First-principles data

Q: What does harmonic transition-state theory on RPBE//rev-vdW-DF2 give for the reaction Mo(CH3C(CH2)(CH3)N)((CH3)3CN)Cl2* → Mo((CH3)3CN)Cl2* + CH3C(CH2)(CH3)N* on Mo(110) (remark: a bond is so stretched that an adsorbate may be little more than its pieces; the barrier may be far too high, as the path may not begin at the reactant's lowest pose; further bonds break past the saddle)?
A: The 300 °C reverse rate constant per site at unit coverages, log10(k/s⁻¹) is 4.4.

Q: What does harmonic transition-state theory on r2SCAN+rVV10//rev-vdW-DF2 give for the fragmentation of surface-bound Mo(CO)₂ into surface-bound Mo(CO) and CO on the silicon-terminated (10-11) face of MoSi₂ in its hexagonal form (remark: the same calculation in rev-vdW-DF2 missed its lab check on barriers; only an estimate, as no saddle converged)?
A: The 300 °C reverse rate constant per site at unit coverages, log10(k/s⁻¹) is 10.2.

Q: What does harmonic transition-state theory on r2SCAN+rVV10//rev-vdW-DF2 give for the reaction Ru(C2H5)Cp(CO)2* → Ru(cyclo[CCHCHCHCH])(C2H5)(CO)2* + H* on Ru(0001) (remark: the same calculation in rev-vdW-DF2 missed its lab check on barriers; a ligand is bound by another atom than usual)?
A: The 300 °C reverse rate constant per site at unit coverages, log10(k/s⁻¹) is -4.0.